Calculated properties

* low-density non-crystalline InGaZnO4 (mass density 5.24 g/cm³), O atom (bonded to 2 In and 1 Ga; 3.99 Å from the defect) at interstitial H (charge -1; as H on metal; nearest metals In at 1.8 Å, Zn at 2.7 Å, Zn at 2.7 Å, Ga at 2.9 Å and Ga at 3.3 Å): HSE06 on r2SCAN geometries (remark: such values missed their lab check; a learned potential made the glass; usually not the lowest form at this charge) quadrupole coupling C_Q of ¹⁷O 4.31 MHz